Simulation summary

* Nd2CuZn4Ga3 in No. 115: DFT-HSE06 calculated band gap 0.00 eV
* SiCO4 in No. 1: DFT-HSE06 calculated band gap 8.41 eV